Computed values

Q: What does r²SCAN give for the Zr6InC(11-20) surface (space group R-3) (thickness t = 8.5 Å)?
A: The workfunction is 3.45 eV.

Q: What does LDA give for CsLiSeO4 (space group F-43m) (remark: doubtful)?
A: The harmonic mean of the directional hole effective masses is 2.811 m_0.